First-principles data

When a neutral S atom on P's site in clean GaP (110) facet (A = 1.25 nm² per surface cell) is calculated with rev-vdW-DF2//r2SCAN+rVV10 (remark: r2SCAN+rVV10 missed its lab check; may include the trapping of the dopant's carrier), the segregation energy from the sixth atomic layer to the top atomic layer (negative if favourable) is -0.87 eV, the segregation energy from the sixth atomic layer to the second atomic layer (negative if favourable) is -0.35 eV, the segregation energy from the sixth atomic layer to the third atomic layer (negative if favourable) is -0.28 eV and the segregation energy from the sixth atomic layer to the fourth atomic layer (negative if favourable) is -0.23 eV.
When a C atom (in C2H6Ga; bonded to 3 H and Ga, and to Ta of the surface) of the adsorbed product of the step GaMe3 → GaMe2* + Me* on bare Ta(110) (coverage 0.81 per nm²) is calculated with r2SCAN on r2SCAN+rVV10 geometries (remark: the product may have lower forms), the Bader charge of C (ground state) is -0.54 e, the Bader charge of C (with the core hole, counting its charge) is -1.27 e and the adsorbate's gain of Bader electrons with the core hole (which overstates the charge transfer) is 0.67.
We ran HSE on the (Zr_Ga–Li_Ga) defect complex in monoclinic Ga2O3 (charge +1, spin 1, on the Ga site with 4 O at a mean 1.84 Å and the Ga site with 6 O at a mean 2.00 Å, about C1 symmetry, nucleus: Ga with 6 O at 1.93 to 2.06 Å, 2.01 Å from the atom with the most spin) (remark: the isotropic part lacks core polarization) and found that its principal ⁶⁹Ga hyperfine value (smallest in size) is -32.6 MHz, its principal ⁶⁹Ga hyperfine value (middle in size) is -33.0 MHz and its principal ⁶⁹Ga hyperfine value (largest in size) is -34.1 MHz.
We ran HSE06 on r2SCAN geometries on In-site Sc at an IDB* on the (10-10) plane in InN (space group P63mc) (charge state 0) (remark: not checked against measurements) and found that its segregation energy (on the site nearest the fault plane, negative if bound) is -0.052 eV and its segregation energy (on the lowest site near the fault, negative if bound) is -0.055 eV.
When the band of the O-H stretch of OH bonded to two Al (2 modes per cell) at the reacting site before the step O-H* + (O)2HfCl2* → (O)3HfCl* + HCl (earlier: HfCl4 binds at O-H and loses Cl as HCl, then the grafted group loses Cl as HCl to another O-H) on OH-terminated α-Al2O3(0001) with 15.3 bridging OH nm⁻² (in-plane cell area of 1.4 nm²) is calculated with GGA-PBEsol (remark: not checked against measurements; rough, from few k-points), the infrared intensity (per cell, summed over both in-plane directions) is 44 km/mol.
When the dissociation of adsorbed CHOH to adsorbed CH and OH on Si-terminated HfSi(210) (lattice constants b < c < a) is calculated with optB88-vdW//rev-vdW-DF2 (remark: not checked against measurements), the reaction energy (each species adsorbed separately) is -1.45 eV.
When IrH(PF3)4* → IrH(PF3)3* + PF3* on Ir(111) precovered with 5.0 O atoms/nm² (in-plane cell area 1.61 nm²) is calculated with optB88-vdW//rev-vdW-DF2 (remark: the same calculation in rev-vdW-DF2 missed its lab check on clean surfaces' barriers; the saddle is mainly another motion than the bond's breaking), the activation barrier from the adsorbed reactant is 0.89 eV.
When the Ca_Si defect in CoSi2 (space group Fm-3m) (Δμi ≤ 0 and vacancy E_f ≥ 0 as the only bounds on the rich limits, no limits from other compounds) is calculated with PBEsol on r2SCAN geometries (remark: not checked against measurements), the solution energy (Co-rich, Ca from bulk Ca) is 2.15 eV and the solution energy (Si-rich, Ca from bulk Ca) is 3.02 eV.
When gaseous MnCp(CO)(CNMe)⁻ (doublet, anion of: carbonyl(cyclopentadienyl)(methyl isocyanide)manganese) is calculated with ωB97X-D3(BJ), the shortest Mn-C distance (center to ligand) is 1.758 Å, the longest Mn-C distance (center to ligand) is 2.237 Å, the C-Mn-C angle is 90 degrees, the smallest C-Mn-Cp angle is 134 degrees and the largest C-Mn-Cp angle is 136 degrees.
When Li on Zn's site next to Mg on Zn's site in InGaZnO4 (space group P2/m) (Ga and Zn ordered in rows, charge +1, spin 1, about Cs symmetry, nucleus: O with 1 Ga at 1.92 Å, 1 Li at 1.99 Å and 1 Zn at 2.04 Å, with the most spin, mean of 2 alike) is calculated with DD-PBE0 on HSE06 geometries, the isotropic ¹⁷O hyperfine coupling a is -25.0 MHz, the axial ¹⁷O hyperfine coupling b (A∥ = a + 2b) is -63.7 MHz, the quadrupole coupling eQVzz/h of ¹⁷O is -13.8 MHz and the net spin on the atom (in its Voronoi cell) is 0.845 electrons.
We ran ωB97M-V/C-PCM//B3LYP-D4 on the aqueous cleavage of the Zn-O bond of Zn(OH)(H2O)2-OIn(OH)2(H2O) (a cluster model of an oxide of In, Ga, Zn or Sn, such as IGZO or ITO) by water (3 further explicit waters, in pure water, hydrolysis) (remark: this method missed its lab check; includes the metal's uptake of water; the metal may hold too few waters; forms with a further bridge, which can be much lower, were left out) and found that its Gibbs energy of the reactant complex relative to the separated reactants (25 °C) is -34.7 kJ/mol, its Gibbs energy of the transition state relative to the separated reactants (Zn-O breaks, 25 °C) is 5.4 kJ/mol and its Gibbs energy of the product complex relative to the separated reactants (25 °C) is -4.0 kJ/mol.
When R3m InGaZnO4 with 11.1% of the Zn atoms replaced by V (1.4×10²¹ cm⁻³) (host crystal with unmixed Ga and Zn layers at its undoped r2SCAN lattice constants, regularly spaced neutral dopants, without spin-orbit effects) is calculated with HSE06 on r2SCAN geometries (remark: not checked against measurements), the band velocity relative to the undoped band's (corrected for the array's band folding, at the Fermi surface) is 1.01, the spectral weight kept by the unfolded band (at the Fermi surface) is 98 %, the share of the band on V (at the Fermi surface) is 1.0 % and the share of the band on the replaced atom before doping (at the Fermi surface) is 0.9 %.
We ran HSE on the Os_Al defect in wurtzite AlN (net charge +3, S = 1 spin state, roughly trigonal (C_3v)) and found that its net spin on all the Al atoms is 0.14 electrons, its net spin on all the N atoms is 0.69 electrons and its net spin on all the Os atoms is 1.16 electrons.
When an O atom (bonded to 3 In and 1 Zn; to 1 In and 2 Zn without the defect; 2.68 Å from the defect) at an O vacancy with one H 3.7 Å away (charge -1; as H on metal; the missing O was bonded to 1 In and 2 Zn; the metals nearest to the vacant site are Zn at 1.7 Å, In at 1.8 Å, Zn at 1.8 Å, Zn at 3.0 Å and In at 3.4 Å) in amorphous In-Zn oxide (In:Zn = 2:1) is calculated with LAK on r2SCAN geometries (remark: such values missed their lab check; a learned potential made the glass; it may ionize in a larger cell; metals trap two of the electrons, and in HSE06 such forms are almost never as stable as charge +1; the sign means little, as η is near 1), the quadrupole coupling C_Q of ¹⁷O is -1.83 MHz.
We ran RPBE on As diffusion along the Σ5 (210)[001] symmetric tilt grain boundary in fcc Rh (remark: the same calculation in r2SCAN missed its lab check) and found that its activation energy including any defect formation (along [001]) is 1.42 eV, its activation energy including any defect formation (along [1-20]) is 1.96 eV, its activation energy in the easiest direction minus the bulk's is -1.12 eV and its activation energy in the easiest direction minus the bulk's, plus the segregation energy is -2.29 eV.
We ran r2SCAN+rVV10 on the reaction La(NH2)* + F* + NH3(g) → La(NH2)2* + HF(g) at a top La atom (originally bonded to 9 F) on LaF3(0001) (1.33 nm² cell) (remark: not checked against measurements; a state may be metastable) and found that its reaction energy of the ligand's uptake is 1.69 eV.